Computed values

According to GGA-PBE, ScInGeSiO7 in P1, #1 has a conduction-band effective mass of 0.44 mₑ.

According to GGA-PBE, ordered Cd0.6Zn0.4S0.6Se0.4 in R3m, #160 has a conduction-band effective mass of 0.11 mₑ.